First-principles data

| Crystal | Space group | Case | Method | Theoretical smallest direct gap [eV] |
|---|---|---|---|---|
| SnSiO4 | F-43m, cubic | - | PBE0 | 5.459 |
| La2NiZnO6 | R-3, rhombohedral | -1.5% uniaxial deformation along [0001] | hybrid DFT (HSE06) | 2.629 |